## amorphous Ge28S50Te22
r2SCAN with HSE06's shift results
remark: a learned potential made the glass
refractive index at 1550 nm: 2.494

## Sn–In–O glass (19.8 at.% Sn, 16.2 at.% In and 64 at.% O)
r2SCAN+rVV10 results
remark: a learned potential made the glass
density: 6.721 g/cm³
Young's modulus: 124 GPa
mean coordination of the cations: 5.88
mean bond length: 2.114 Å
formation energy: -1.77 eV/atom